Calculated properties

HfTi3N (space group Amm2); HSE06; calculated electronic band gap: 0.00 eV
PtPd2Te3Se3 (space group R3), freestanding sheet, 1 ML; HSE06+D3(BJ); calculated electronic band gap: 0.92 eV
PtSbSe (space group Pmn21), (010) slab, 5.2 Å thick film; HSEsol; calculated electronic band gap: 0.00 eV
Pd3CuZn (space group Cmcm), (010) slab, 8.3 Å thick film; HSE12s; calculated electronic band gap: 0.00 eV
BaMg3 (space group P63/mmc), (0001) slab, 10.7 Å thick film; PBEsol; calculated electronic band gap: 0.00 eV
ScZn2 (space group P6/mmm); r²SCAN+rVV10; calculated electronic band gap: 0.00 eV
TiRhCuSn (space group F-43m), (110) slab, 6.6 Å thick film; r²SCAN+SOC; calculated electronic band gap: 0.00 eV
PbSe2 (space group I4/mcm); PBEsol; calculated electronic band gap: 0.00 eV
Mg3ZnBi2Sb2N8 (space group P1); HSE06; calculated electronic band gap: 1.55 eV
NaZnAsO4 (space group I-4), (100) slab, 12.8 Å thick film; HSEsol; calculated electronic band gap: 4.32 eV
Ge3Se2Te (space group P21/m), (010) slab, 10.1 Å thick film; LDA; calculated electronic band gap: 0.32 eV
Te2As2S (space group R-3m), freestanding sheet, thickness of 2 layers; rVV10; calculated electronic band gap: 0.68 eV